FePt₃Ni₈ (P2/m, monoclinic), under biaxial strain of -1.5% in the (100) plane / SevenNet-l3i5 (machine-learned potential) / volume: 12.0 Å³ per atom
BiFe2F9 (P321) / PET-OMat-S (machine-learned potential) (remark: not the ground state; doubtful: it relaxed to a cell whose proportions differ from the given one's by over 8%) / volume: 16.3 Å³ per atom
Cd₂HgS₂Te (Cm, monoclinic), at 1 GPa / GGA-PBEsol / volume: 27.2 Å³ per atom
AlHf2NbO8 (I-4m2) / HSE / volume: 11.9 Å³ per atom